SnTiN2 (space group R-3m) (under an applied pressure of 15 GPa) was studied in GGA-PBEsol, where its mean Fermi velocity ⟨v_F⟩ equals 2.755 10⁵ m/s. Within revPBE, α′-Ag3In (space group Pm-3m) is found to have a mean Fermi velocity ⟨v_F⟩ of 11.64 10⁵ m/s. InGaNSb (space group Pmm2) was studied in GGA-PBEsol, where its mean Fermi velocity ⟨v_F⟩ equals 7.723 10⁵ m/s. Within DFT-LDA, Ni3Al (space group Fm-3m) is found to have a mean Fermi velocity ⟨v_F⟩ of 3.243 10⁵ m/s. Within PBEsol+D3(BJ), Se (space group C2/m) is found to have a mean Fermi velocity ⟨v_F⟩ of 5.501 10⁵ m/s. Within GGA-PBE, InBi (space group P4/nmm) (ε_biax = +1.5% in the (001) plane) (remark: doubtful: the k-mesh, or the interpolation on it, may be too coarse) is found to have a mean Fermi velocity ⟨v_F⟩ of 6.185 10⁵ m/s. B2 TiNi (space group Pm-3m) was studied in GGA-PBE (remark: doubtful), where its mean Fermi velocity ⟨v_F⟩ equals 3.329 10⁵ m/s. Within PBE+D3(BJ), Al (space group Fm-3m) (remark: doubtful) is found to have a mean Fermi velocity ⟨v_F⟩ of 14.14 10⁵ m/s. TiNbRu2 (space group Fm-3m) was studied in GGA-PBE, where its mean Fermi velocity ⟨v_F⟩ equals 3.283 10⁵ m/s, its arithmetic mean of the Voigt and Reuss shear moduli equals 66.21 GPa, its E_VRH equals 180.9 GPa, its C11 equals 292.6 GPa, its C12 equals 191.3 GPa and its C44 equals 79.22 GPa. Within r²SCAN, Heusler Co2FeGe (space group Fm-3m) is found to have a mean Fermi velocity ⟨v_F⟩ of 9.795 10⁵ m/s and a largest single-site spin moment (m_max) of 3.106 μ_B. CoNiPBr (space group P3m1) was studied in r²SCAN, where its mean Fermi velocity ⟨v_F⟩ equals 3.150 10⁵ m/s and its largest single-site spin moment (m_max) equals 2.049 μ_B. Within LDA+SOC, LaPb3 (space group Pm-3m) (remark: doubtful) is found to have a mean Fermi velocity ⟨v_F⟩ of 4.385 10⁵ m/s. L10 AuCu (ε_biax = -0.5% in the (001) plane) was studied in PBE+SOC (remark: doubtful), where its mean Fermi velocity ⟨v_F⟩ equals 9.422 10⁵ m/s. CsCl-type RhMn was studied in SCAN (remark: doubtful), where its mean Fermi velocity ⟨v_F⟩ equals 3.864 10⁵ m/s. Within GGA-PBE, GePb3 (space group P-4m2) (at 3 GPa) (remark: doubtful) is found to have a mean Fermi velocity ⟨v_F⟩ of 5.971 10⁵ m/s. LaErPAs (space group R3m) was studied in r²SCAN, where its mean Fermi velocity ⟨v_F⟩ equals 0.846 10⁵ m/s and its largest single-site spin moment (m_max) equals 2.796 μ_B.